## bare Mo(211) slab, recoil ejection of Mo from the surface, recoil atom: outermost Mo, Mo–Mo bonds to surface: 8, direction: outward normal, recoil energy: 7.444 eV, cell area: 0.97 nm², temperature: 0 K, trajectories: 1
r2SCAN molecular dynamics results
sphere-integrated magnetic moment on the Mo after 14.89 fs: 0.00 μB
sphere-integrated magnetic moment on the Mo after 28.43 fs: 2.66 μB
sphere-integrated magnetic moment on the Mo after 47.36 fs: 3.71 μB
sphere-integrated magnetic moment on the Mo after 69.83 fs: 4.14 μB
sphere-integrated magnetic moment on the Mo after 92.15 fs: 4.32 μB
sphere-integrated magnetic moment on the Mo after 124.73 fs: 4.45 μB